gaseous PbH, name: lead monohydride
functional: binary-encounter-Bethe (BEB) theory on G0W0 levels//ωB97X-D3(BJ)
remark: not checked against measurements; too low, as an outer core shell is left out
total electron-impact ionization cross section at 50 eV: 5.97 Å²
total electron-impact ionization cross section at 70 eV: 5.54 Å²
total electron-impact ionization cross section at 100 eV: 4.83 Å²
total electron-impact ionization cross section at 200 eV: 3.29 Å²
total electron-impact ionization cross section at 500 eV: 1.73 Å²
total electron-impact ionization cross section at 1000 eV: 0.998 Å²

gaseous GaMe(hfac), name: (hexafluoroacetylacetonato)(methyl)gallium
functional: binary-encounter-Bethe (BEB) theory on G0W0 levels//ωB97X-D3(BJ)
remark: not checked against measurements
total electron-impact ionization cross section at 50 eV: 20.3 Å²
total electron-impact ionization cross section at 70 eV: 23.2 Å²
total electron-impact ionization cross section at 100 eV: 24.2 Å²
total electron-impact ionization cross section at 200 eV: 21.5 Å²
total electron-impact ionization cross section at 500 eV: 13.9 Å²
total electron-impact ionization cross section at 1000 eV: 8.84 Å²

gaseous AlMe(OiPr), name: isopropoxo(methyl)aluminium
functional: binary-encounter-Bethe (BEB) theory on G0W0 levels//ωB97X-D3(BJ)
remark: not checked against measurements
total electron-impact ionization cross section at 50 eV: 16.5 Å²
total electron-impact ionization cross section at 70 eV: 17.2 Å²
total electron-impact ionization cross section at 100 eV: 16.6 Å²
total electron-impact ionization cross section at 200 eV: 13.0 Å²
total electron-impact ionization cross section at 500 eV: 7.54 Å²
total electron-impact ionization cross section at 1000 eV: 4.55 Å²

gaseous Ni(dmamp), name: (1-dimethylamino-2-methyl-2-propoxo)nickel
functional: binary-encounter-Bethe (BEB) theory on G0W0 levels//ωB97X-D3(BJ)
remark: not checked against measurements
total electron-impact ionization cross section at 50 eV: 24.8 Å²
total electron-impact ionization cross section at 70 eV: 26.7 Å²
total electron-impact ionization cross section at 100 eV: 26.6 Å²
total electron-impact ionization cross section at 200 eV: 22.2 Å²
total electron-impact ionization cross section at 500 eV: 13.8 Å²
total electron-impact ionization cross section at 1000 eV: 8.62 Å²

gaseous MgCl(NiPr2), name: chloro(diisopropylamido)magnesium
functional: binary-encounter-Bethe (BEB) theory on Hartree-Fock orbitals with an ωB97M-V threshold
remark: not checked against measurements
total electron-impact ionization cross section at 50 eV: 22.4 Å²
total electron-impact ionization cross section at 70 eV: 23.6 Å²
total electron-impact ionization cross section at 100 eV: 22.8 Å²
total electron-impact ionization cross section at 200 eV: 17.9 Å²
total electron-impact ionization cross section at 500 eV: 10.4 Å²
total electron-impact ionization cross section at 1000 eV: 6.28 Å²

gaseous Ga(SiH3), name: (silyl)gallium
functional: binary-encounter-Bethe (BEB) theory on G0W0 levels//ωB97X-D3(BJ)
remark: not checked against measurements
total electron-impact ionization cross section at 50 eV: 9.18 Å²
total electron-impact ionization cross section at 70 eV: 9.04 Å²
total electron-impact ionization cross section at 100 eV: 8.32 Å²
total electron-impact ionization cross section at 200 eV: 6.26 Å²
total electron-impact ionization cross section at 500 eV: 3.69 Å²
total electron-impact ionization cross section at 1000 eV: 2.29 Å²

gaseous Zn(NHtBu), name: (tert-butylamido)zinc
functional: binary-encounter-Bethe (BEB) theory on G0W0 levels//ωB97X-D3(BJ)
remark: not checked against measurements
total electron-impact ionization cross section at 50 eV: 16.5 Å²
total electron-impact ionization cross section at 70 eV: 17.5 Å²
total electron-impact ionization cross section at 100 eV: 17.2 Å²
total electron-impact ionization cross section at 200 eV: 14.1 Å²
total electron-impact ionization cross section at 500 eV: 8.66 Å²
total electron-impact ionization cross section at 1000 eV: 5.40 Å²

gaseous Ta(NH2)4, name: tetraamidotantalum
functional: binary-encounter-Bethe (BEB) theory on G0W0 levels//ωB97X-D3(BJ)
remark: not checked against measurements
total electron-impact ionization cross section at 50 eV: 17.8 Å²
total electron-impact ionization cross section at 70 eV: 18.5 Å²
total electron-impact ionization cross section at 100 eV: 17.9 Å²
total electron-impact ionization cross section at 200 eV: 14.1 Å²
total electron-impact ionization cross section at 500 eV: 8.27 Å²
total electron-impact ionization cross section at 1000 eV: 5.01 Å²

gaseous SnMe3(NMe2), name: (dimethylamido)trimethyltin
functional: binary-encounter-Bethe (BEB) theory on G0W0 levels//ωB97X-D3(BJ)
remark: not checked against measurements
total electron-impact ionization cross section at 50 eV: 22.0 Å²
total electron-impact ionization cross section at 70 eV: 22.9 Å²
total electron-impact ionization cross section at 100 eV: 21.9 Å²
total electron-impact ionization cross section at 200 eV: 17.0 Å²
total electron-impact ionization cross section at 500 eV: 9.75 Å²
total electron-impact ionization cross section at 1000 eV: 5.86 Å²

gaseous Co(CO)2(NO)(OH2), name: aquadicarbonyl(nitrosyl)cobalt
functional: binary-encounter-Bethe (BEB) theory on G0W0 levels//ωB97X-D3(BJ)
remark: not checked against measurements; spin-contaminated
total electron-impact ionization cross section at 50 eV: 14.0 Å²
total electron-impact ionization cross section at 70 eV: 15.7 Å²
total electron-impact ionization cross section at 100 eV: 16.3 Å²
total electron-impact ionization cross section at 200 eV: 14.4 Å²
total electron-impact ionization cross section at 500 eV: 9.39 Å²
total electron-impact ionization cross section at 1000 eV: 5.96 Å²

gaseous Rh(MeCp)(C2H4), name: (ethylene)(methylcyclopentadienyl)rhodium
functional: binary-encounter-Bethe (BEB) theory on G0W0 levels//ωB97X-D3(BJ)
remark: not checked against measurements
total electron-impact ionization cross section at 50 eV: 28.0 Å²
total electron-impact ionization cross section at 70 eV: 29.1 Å²
total electron-impact ionization cross section at 100 eV: 28.1 Å²
total electron-impact ionization cross section at 200 eV: 22.2 Å²
total electron-impact ionization cross section at 500 eV: 13.0 Å²
total electron-impact ionization cross section at 1000 eV: 7.88 Å²

gaseous GaH2(PH3), name: dihydrido(phosphine)gallium
functional: binary-encounter-Bethe (BEB) theory on G0W0 levels//ωB97X-D3(BJ)
remark: not checked against measurements
total electron-impact ionization cross section at 50 eV: 9.58 Å²
total electron-impact ionization cross section at 70 eV: 9.64 Å²
total electron-impact ionization cross section at 100 eV: 9.04 Å²
total electron-impact ionization cross section at 200 eV: 6.96 Å²
total electron-impact ionization cross section at 500 eV: 4.15 Å²
total electron-impact ionization cross section at 1000 eV: 2.58 Å²

gaseous Ni(OH)(Me-amd), name: (N,N'-dimethylacetamidinato)(hydroxo)nickel
functional: binary-encounter-Bethe (BEB) theory on G0W0 levels//ωB97X-D3(BJ)
remark: not checked against measurements
total electron-impact ionization cross section at 50 eV: 18.7 Å²
total electron-impact ionization cross section at 70 eV: 20.4 Å²
total electron-impact ionization cross section at 100 eV: 20.6 Å²
total electron-impact ionization cross section at 200 eV: 17.5 Å²
total electron-impact ionization cross section at 500 eV: 11.0 Å²
total electron-impact ionization cross section at 1000 eV: 6.85 Å²

gaseous Ga(C5Me5), name: (pentamethylcyclopentadienyl)gallium
functional: binary-encounter-Bethe (BEB) theory on G0W0 levels//ωB97X-D3(BJ)
remark: not checked against measurements
total electron-impact ionization cross section at 50 eV: 29.3 Å²
total electron-impact ionization cross section at 70 eV: 30.5 Å²
total electron-impact ionization cross section at 100 eV: 29.4 Å²
total electron-impact ionization cross section at 200 eV: 23.2 Å²
total electron-impact ionization cross section at 500 eV: 13.7 Å²
total electron-impact ionization cross section at 1000 eV: 8.37 Å²